With r2SCAN+rVV10, we obtain for the reaction O-SiMe3* + SiH2(NEt2)2 → O-SiH2(NEt2)* + SiMe3(NEt2) (inhibitor's displacement; following O-H* + SiMe3(NMe2) → O-SiMe3* + HNMe2; the grafted Si is bonded to one O of the surface) on hydroxylated α-cristobalite SiO2(101) with 4.9 single silanols per nm² (1.63 nm² surface cell) a length of the new Si-O bond in the product of 1.63 Å.